Simulation summary

1. BiSF (space group P3m1, no. 156), nanosheet, 3 layers: rev-vdW-DF2 (remark: doubtful) valence band maximum below the vacuum level 7.16 eV
2. PtRu<sub>2</sub>Sc<sub>3</sub> (space group P-3m1, no. 164), neutral ruthenium-on-scandium antisite defect (next to 4 Pt and 4 Ru), 36-atom cell: r2SCAN-L near-Fermi-level density of states (DOS, window half-width ≈ 0.4 eV) 0.477 states/eV per atom
3. SnIn<sub>2</sub>AgSr (space group I4mm, no. 107): PBEsol formation energy from the elements -0.40 eV atom⁻¹
4. Al<sub>2</sub>PdFe<sub>2</sub>B<sub>2</sub> (space group Cmmm, no. 65), (100) surface plane, 5.8 Å film: r²SCAN average nearest-neighbor distance ⟨d<sub>NN</sub>⟩ 2.099 angstrom, slab thickness between the outermost nuclei 4.619 angstrom, minimum interatomic distance 1.733 angstrom
5. Pd<sub>2</sub>Cr<sub>2</sub>C (space group R-3m, no. 166), (10-11) surface plane, 9.6 Å film: r²SCAN (remark: doubtful) magnetization M 0.57 μB/atom
6. Ni<sub>5</sub>Cr (space group P4/mmm, no. 123), (101) surface plane, 9.5 Å film: r2SCAN+rVV10 (remark: doubtful) calculated bandgap 0.00 eV
7. MoTaHf<sub>2</sub>Si<sub>2</sub> (space group Pmc2<sub>1</sub>, no. 26): HSE06 near-Fermi-level density of states (DOS, window half-width ≈ 0.4 eV) 0.208 states/eV per atom
8. Fr2AgInCl6 (space group Fm-3m), O substituting for Cl, 1 in 24: r²SCAN length of lattice vector a 10.54 angstrom, mean dopant-site bond length (CN = 2) 2.097 angstrom, change in cell volume per atom -1.161 %